Computed values

## CuAl4 (I4/mmm), (110) surface, 6.0 Å film
PET-MAD-S 1.6 (machine-learned potential) results
surface formation energy: 1.24 J m⁻²

## NiCu4Al2 (Cm), (010) surface, 7.1 Å film
r2SCAN meta-GGA results
surface formation energy: 1.79 J m⁻²

## MoGeSi (P4/mmm), (110) surface, 4.6 Å film
DFT-LDA results
remark: doubtful: it includes the strain energy of another functional's geometry
surface formation energy: 2.22 J m⁻²

## (101̄1) Ta₅Nb₂Co₆ surface (R3̄m), 12.6 Å film
GGA-PBEsol results
surface formation energy: 3.24 J m⁻²

## (001) VTaO₄ surface (P2₁/c), 7.5 Å film
r2SCAN meta-GGA results
surface formation energy: 1.58 J m⁻²

## ZrNiGe (Pnma), (010) surface, 7.7 Å film
r2SCAN meta-GGA results
surface formation energy: 2.24 J m⁻²

## (100) MgAuZn₂ surface (I4/mmm), 10.1 Å film
mBEEF results
remark: doubtful: it includes the strain energy of another functional's geometry
surface formation energy: 1.08 J m⁻²

## (101̄0) Ca₃PtAl₃Sn₂ surface (P6̄2m), 18.8 Å film
r2SCAN meta-GGA results
surface formation energy: 0.93 J m⁻²

## (100) Au₃InGaSb surface (P2₁/m), 7.7 Å film
r2SCAN+D3(BJ) results
remark: doubtful: it includes the strain energy of another functional's geometry
surface formation energy: 0.91 J m⁻²

## (110) MgY₂ surface (P4/mmm), 10.3 Å film
PET-MAD-S 1.6 (machine-learned potential) results
surface formation energy: 0.98 J m⁻²

## (001) NbRuP surface (Pnma), 7.1 Å film
PET-OMat-S (machine-learned potential) results
surface formation energy: 2.40 J m⁻²

## (112̄0) ordered Sc₀.₂In₀.₆Ga₀.₂N surface (R3m), 5.2 Å film
HISS results
remark: doubtful: it includes the strain energy of another functional's geometry
surface formation energy: 1.66 J m⁻²